DFT results

Compound  Space group  Case  Method  Remark  Result
HCl on the (001) face of fluorinated monoclinic HfO2 with 7.6 bridging F/nm²  -  coverage 0.95 per nm², reacted: split into Cl (on Hf) and H (on O), 1 Cl-H bond opened  r²SCAN+rVV10  one of several forms of this termination; the surface is metastable, as it has a lower form  shortest Cl(adsorbate)-Hf(surface) bond length 2.44 Å; shortest H(adsorbate)-O(surface) bond length 0.97 Å
wurtzite AlN  P6_3mc  Si atom occupying an Al lattice site (Si_Al), charge 0, spin 1/2, about Cs symmetry, nucleus: N with 1 Si at 1.80 Å and 3 Al at 1.90 to 1.94 Å, 1.8 Å from the atom with the most spin, mean of 2 alike  DFT-HSE06  this charge is never the stable one  N_p↑ − N_p↓ in the atom's PAW sphere 0.028 electrons
the gas-phase reaction Al(CH3CH(CH2)CH3)2(CH2CHCH2) → Al(CH3CH(CH2)CH3)2 + CH2CHCH2  -  -  r²SCAN-D4//PBE0-D3(BJ)  not checked against measurements  reaction enthalpy at 298 K 266.2 kJ mol⁻¹
oxygen vacancy in an O-rich W(110)/a-SiO2/W(110) stack (1.8 additional O per nm²)  -  interface 1, a-SiO2 side, 7.5 Å from the electrode's surface plane, site bonded to 2 Si, 8.8×10¹³ /cm²  LAK  one site in one model  stable charge state for E_F at the electrode Fermi level 0.00 e; change in the electrode's Bader electron count caused by the defect 0.14
SiO2 on (001)-oriented Si with 1.5% compressive biaxial strain applied  -  O atom (bonded to 3 Si at 1.76 to 1.86 Å; 2.6 Å from the defect's centre; 1.6 Å into the Si from the interface) at interstitial H (charge +1; 0.5 Å into the amorphous SiO2 from the interface) in a stack  HSE06 ΔSCF  atoms' shifts narrowly missed their lab check; one small model of the interface; includes a wider rearrangement of the stack  O 1s core-level shift (CLS) referenced to the same atom in the defect-free cell 2.24 eV
individual Rh adatom on the (110) face of rhodium  -  -  DFT-PBEsol  the same calculation in r2SCAN+rVV10 missed its lab check on barriers; functionals disagree on its spin  minimum activation energy for surface diffusion by hopping 0.578 eV; activation energy for adatom hopping in the second easiest direction 1.647 eV; surface exchange barrier 0.877 eV
water impurity in amorphous In2O3 (one extra H2O, in molecular form or as two OH groups)  -  at a site beside a void where it rests at charge 0 as two hydroxyls, with O bonded to In at 2.20 Å, In at 2.23 Å, and O bonded to In at 2.20 Å, In at 2.35 Å, In at 2.42 Å  DFT-HSE06  a learned potential made the glass; not checked against measurements, and a related check on crystals missed; one site in one model  dissociation energy ΔE_diss (intact molecule → two hydroxyls) -0.60 eV
amorphous indium zinc oxide with an atomic In:Zn ratio of 1:1  -  Zn atom (bonded to 4 O; 3.84 Å from the defect) at interstitial H (charge -1; as H on metal; nearest metals In at 2.0 Å, In at 2.0 Å, Zn at 2.8 Å, In at 2.9 Å and In at 3.8 Å)  DFT-r2SCAN  such values missed their lab check; a learned potential made the glass; usually not the lowest form at this charge  zinc-67 quadrupolar coupling C_Q -23.1 MHz; asymmetry parameter of the nuclear quadrupole interaction 0.79
aqueous cleavage of the Si-H bond of SiH-H on an edge of a ten-atom cage cut from silicon and capped with H, as on a (100) face (a cluster model of silicon) by F⁻  -  1 M etchant, 3 more waters treated explicitly, associative channel  ωB97M-V/C-PCM//B3LYP-D4  this method missed its lab check  largest free energy barrier at 25 °C measured from the reactants or any preceding minimum 118.8 kJ mol⁻¹; log10(k_Eyring/s⁻¹) per bond at 25 °C with 1 mol/L etchant -8.0
isolated neutral Rb–Pb atom pair  -  lowest state found, E(AB) − E(A) − E(B)  scalar-relativistic MP2  not checked against measurements  energy relative to the separated atoms at R = 1 Å 279.9 eV
N on O's site in amorphous In-Ga-Zn oxide (In:Ga:Zn = 1:1:2)  -  at an O site originally bonded to Zn at 1.97 Å, Zn at 2.07 Å, In at 2.13 Å, In at 2.29 Å  HSE06 (relaxed in HSE06)  a learned potential made the glass; not checked against measurements, and a related check on crystals missed; the RPA puts such levels lower in energy; one site in one model  (1+/1-) CTL below the CBM 1.09 eV
monoclinic WO3  P2_1/c  As atom occupying a W lattice site (As_W)  DD-RSH-CAM  the carriers may be the host's own; a charge may not be stable; this method missed its lab check  (3+/2+) CTL above the VBM 1.75 eV; (3+/2+) CTL below the CBM 2.14 eV
Cu2O(100) with a bridging OH density of 5.6 nm⁻², as a model of the native oxide on Cu  -  bis(dimethylamino)dimethylsilane adsorbed, surface cell area 1.43 nm², p = 10 Pa  transition-state theory on rev-vdW-DF2//r²SCAN+rVV10  not checked against measurements  log10 of the equilibrium fractional coverage by the intact molecule at 250 °C, ignoring reactions -7.6
CHCHCH on Ni-terminated δ-Ni2Si(100), indexed with b < a < c  -  -  r²SCAN+rVV10//rev-vdW-DF2  the same calculation in rev-vdW-DF2 missed its lab check  ΔE_form (ref. CH4(g) and H2(g)) 3.37 eV
Cl-transfer step from adsorbed MoO2Cl to the Mo(321) surface, MoO2Cl* → MoO2* + Cl*  -  -  harmonic transition-state theory on RPBE//rev-vdW-DF2  -  log10(k_1/s⁻¹), forward step, T = 200 °C 10.4; log10(k_1/s⁻¹), forward step, T = 300 °C 10.8; log10(k_1/s⁻¹), forward step, T = 400 °C 11.0; log10(k_rev/s⁻¹) at 300 °C, per site at unit coverages 1.1
Si–N bond cleavage in Si(NH2)2F-NH2 (silicon nitride cluster model) via acid hydrolysis with aqueous H3O⁺  -  1 M etchant, 3 more waters treated explicitly, associative channel  ωB97M-V/SMD//B3LYP-D4  this method missed its lab check  relative electronic energy of TS3 (transfer of 2 H, separated reactants = 0) -97.5 kJ mol⁻¹; electronic energy of the adduct formed as the fourth intermediate, taking the reactants at infinite separation as zero -173.4 kJ mol⁻¹; electronic energy change from the separated reactants to the fifth intermediate (an adduct) -146.7 kJ mol⁻¹; electronic energy of the fifth transition state relative to the separated reactants (3 H transfers) -126.9 kJ/mol; electronic energy of the sixth intermediate relative to the separated reactants (adduct) -222.2 kJ/mol; electronic energy of the sixth transition state relative to the separated reactants (Si-N breaks) -175.2 kJ/mol
amorphous InGaZnO4 of low density (4.75 g/cm³)  -  Zn atom (bonded to 4 O; 3.43 Å from the defect) at interstitial H (charge -1; as H on metal; nearest metals In at 1.8 Å, Ga at 2.7 Å, Zn at 2.8 Å, Ga at 3.1 Å and In at 3.3 Å)  HSE06 on r²SCAN geometries  such values missed their lab check; a learned potential made the glass; usually not the lowest form at this charge  zinc-67 quadrupolar coupling C_Q -9.7 MHz
cubic TiN  Fm-3m  interstitial O (O_i), energetically preferred site, O with 4 Ti and 4 N neighbors, referenced to O2 gas  r²SCAN+rVV10 on rescaled r²SCAN geometries  not checked against measurements  E_sol (no ZPE) 1.93 eV; solution energy E_sol with r²SCAN ZPE 2.01 eV
NF2 adsorbed on α-cristobalite SiO2(101) with 4.9 single silanols per nm²  -  coverage 0.61 per nm², intact  RPBE-D3//r²SCAN+rVV10  the same calculation in r2SCAN+rVV10 missed its lab check; at best metastable, as a reacted form is lower in r2SCAN+rVV10  binding energy to the surface (negative if bound) -0.09 eV
reaction dmbd* → CH3C(CH)C(CH2)CH3* + H* on Ru/Si-terminated CsCl-type RuSi(110)  -  dmbd: 2,3-dimethylbutadiene  optB88-vdW//rev-vdW-DF2  not checked against measurements  Δ_rE for separately adsorbed species 0.44 eV
wurtzite GaN alloyed with Ca and Si at 16.7% and 16.7% of the cation sites, respectively  -  unstressed, disorder represented by a single Ga32Ca8Si8N48 quasirandom cell  r²SCAN+rVV10  -  unit-cell volume per cation site 23.56 Å³; axial ratio c/a 1.610; mean wurtzite u value 0.3804
bare W(110) slab  -  HfCl4 adsorbed on a full inhibitor layer of N,N-dimethylaniline (bound by PhNMe2 → C8H10N* + ½ H2; 2.0 per nm²), less one molecule per cell,, slab cell with a surface area of 1.48 nm²  r²SCAN+rVV10  -  d(Cl_ads–W_surf), shortest 2.62 Å; d(Hf_ads–W_surf), shortest 2.62 Å; h(Hf) of the precursor above the uppermost heavy atom of the unperturbed layer -0.9 Å; adsorbate net charge from Bader analysis -0.90 e
monoclinic Ga2O3  -  O site, CN = 3, incl. 2 Ga_oct  DFT-HSE06  -  shortest O–Ga interatomic distance 1.83 Å; radial force constant of the shortest O–Ga pair 12.9 eV/Å²; O–Ga distance (2nd to 3rd nearest Ga atoms) 1.94 Å; bond-stretching force constant between oxygen and each of its 2nd to 3rd closest gallium atoms 5.8 eV/Å²
the aqueous cleavage of the B-N bond of B(OH)2-NHSiH3 (a cluster model of SiBN) by acid hydrolysis with H3O⁺  -  3 further explicit waters, etchant at 1 mol/L, an alternative to the lowest path found, associative path  ωB97M-V/C-PCM//B3LYP-D4  this method missed its lab check  largest free energy barrier at 25 °C measured from the reactants or any preceding minimum 52.8 kJ mol⁻¹